Calculated properties

RPBE on r²SCAN+rVV10 geometries gives a shorted capacitor of polar (Pca21) Hf0.5Zr0.5O2 (001) between Si-ended CoSi2(001) electrodes (8 cation planes thick, ordered alloy, fluorite-type CoSi2 strained to fit the film, abrupt single-domain model, polarization counted from cubic fluorite, with 1 O added for each outermost cation at its top interface, polarized away from the top interface) (remark: not checked against measurements; the electrode is strained by up to 5.1%; includes any change in the interface's reconstruction) an energy relative to the stoichiometric interface (O2 reference at 0 K, uncorrected) of -3.58 eV per O added. LDA on r²SCAN+rVV10 geometries predicts that the W/o-HfO2/W stack in short circuit ((001)-oriented Pca2_1 film, (110)-oriented metal) (8 cation planes thick, bcc W strained to fit the film, abrupt single-domain model, polarization counted from cubic fluorite, with 1 O added for each outermost cation at its top interface, polarized away from the top interface) (remark: not checked against measurements; includes any change in the interface's reconstruction) has an energy relative to the stoichiometric interface (O2 reference at 0 K, uncorrected) of -4.35 eV per O added. RPBE on r²SCAN+rVV10 geometries gives a polar o-phase (Pca21) Hf0.5Zr0.5O2 (111) layer between two grounded Pt (111) contacts (6 cation planes thick, ordered alloy, fcc Pt strained to fit the film, abrupt single-domain model, polarization counted from cubic fluorite, with 1 O added for each outermost cation at its top interface, polarized toward the top interface) (remark: not checked against measurements; an electrode reconstructed; an energy is sensitive to the k-mesh; an electrode reconstructed in the reference capacitor; includes any change in the interface's reconstruction) an energy relative to the stoichiometric interface (O2 reference at 0 K, uncorrected) of -0.37 eV per O added. LDA on r²SCAN+rVV10 geometries predicts that a Pca2_1 Hf0.5Zr0.5O2(001) ferroelectric capacitor with RuAl(110) top and bottom electrodes in short circuit (8 cation monolayers, ordered alloy, CsCl-type RuAl adapted to the film's in-plane lattice, sharp single-domain model, polarization taken relative to cubic fluorite, top interface with 1/2 additional O per outermost cation, polarization pointing from the top interface toward the bottom) (remark: not checked against measurements; includes any change in the interface's reconstruction) has an energy relative to the stoichiometric interface (O2 reference at 0 K, uncorrected) of -3.79 eV per O added.